First-principles data

With DFT (PBEsol), we obtain for CdHg₂Zn₃S₆ in P3m1 a computed band gap of 0.32 eV.

Calculations on MnCu2SnTe3Se in Cm with SevenNet-0 (machine-learned potential) yield a volume of 28.4 Å³/atom.

Calculations on vacancy-ordered double perovskite cesium zirconium bromide with DFT (PBEsol) (remark: without LO-TO splitting) yield a highest zone-center phonon of 224 cm-1.

Calculations on ordered InTeBr₀.₅I₀.₅ in Cm with rVV10 yield a bulk modulus of 15 GPa.

Calculations on MgSc₂Hf in P4/mmm with DFT (r2SCAN) yield a lattice constant a of 3.253 Å, a lattice constant c of 8.857 Å, a density of 5.186 g/cm³ and a mean distance to the nearest neighbour of 3.172 Å.

With r2SCAN+D4, we obtain for Mg2C in Fm-3m (-1.5% biaxial strain in the (001) plane) (remark: without LO-TO splitting) a highest zone-center phonon of 445 cm-1.

Calculations on NaAuSe₂ in C2/m with DFT (PBEsol) yield a formation energy of -0.47 eV/atom.

With DFT (PBEsol), we obtain for Al2Se5 in I4/m a formation energy of -0.56 eV/atom.

With DFT (r2SCAN), we obtain for Rb2ScInI4Br2 in P-1 a lowest optical phonon at the zone centre (negative if imaginary) of 23.46 cm⁻¹, a mean electronic relative permittivity of 4.003 and a long-wavelength refractive index (mean over directions) of 2.001.

Calculations on ordered Mg₀.₅Cd₀.₂₅Zn₀.₂₅O in P-42m with DSH yield a computed smallest direct gap of 4.394 eV.

With DFT (PBEsol), we obtain for GaAl₂PN₂ in P3m1 a volume of 13.3 Å³/atom.

With r2SCAN+SOC, we obtain for YGaN₂ in R3m (remark: doubtful) a hole mass (harmonic mean over directions) of 1.774 m_e.

With r2SCAN+rVV10, we obtain for TlGaSSe in C2/m (ε_[100] = +1.5%, uniaxial) a lowest optical phonon at the zone centre (negative if imaginary) of 34.55 cm⁻¹.

Calculations on Sr2ScRuO6 in Fm-3m (on the lattice of Ba2ScRuO6) with DFT (r2SCAN) yield a lowest optical phonon at the zone centre (negative if imaginary) of -110.6 cm⁻¹.

With DFT (r2SCAN), we obtain for Mg3TaN3 in Cmcm (+2% biaxial strain in the (100) plane, other dimensions held) a lowest optical phonon at the zone centre (negative if imaginary) of 64.49 cm⁻¹.

With DFT-LDA, we obtain for K₅H₄F in C2/m (remark: doubtful: it includes the strain energy of another functional's geometry) a formation energy of -0.93 eV/atom.

With rVV10, we obtain for In₂Si₄O₁₁ in P-1 (remark: doubtful) a hole mass (harmonic mean over directions) of 5.943 m_e.

Calculations on NbIrCuAl in F-43m (lattice parameters set to NbCoCuAl values) with TPSS yield a density of states within about 0.2 eV of the Fermi level of 0.281 states/eV per atom and a mean Fermi velocity of 1.948 10⁵ m/s.

Calculations on WPt₄Al₃ in P4/mmm with DFT (PBEsol) yield an elastic constant C44 of 86.61 GPa, a Poisson's ratio (Hill average) of 0.358, a longitudinal speed of sound in a polycrystal of 4.670 km/s, a transverse speed of sound in a polycrystal of 2.197 km/s and an elastic Debye temperature of 302.3 K.

With PET-OMAD-S (machine-learned potential), we obtain for LuTi2Al3Ga in Fmm2 a formation energy of -0.44 eV/atom.

With DFT-LDA, we obtain for AgAl₇ in Cmmm (lattice parameters set to CuAl₇ values) a density of states within about 0.2 eV of the Fermi level of 0.328 states/eV per atom.

With hybrid DFT (HSE06), we obtain for zircon-type lutetium phosphate in I4₁/amd (under uniaxial strain of +3% in the [001] direction, other dimensions fixed) a computed band gap of 7.69 eV. In the lab, unstrained LuPO4 (I41/amd) shows a band gap of 8.27 eV (approximate value).

With DFT (PBEsol), we obtain for ordered RuGe₀.₂Si₀.₈ in P4/mmm a formation energy of -0.63 eV/atom.

With PBEsol+DMFT, we obtain for YRu₂SiP in I4mm a computed band gap of 0.00 eV.